Computed values

crystal	space group	system	theory	excitation energy of the lowest bright exciton (using the HSE06 band gap) [eV]
BaHf(BO₃)₂	R3̄c	gap: HSE06	the Bethe-Salpeter equation (on r2SCAN's bands, from HSE06's gap)	5.92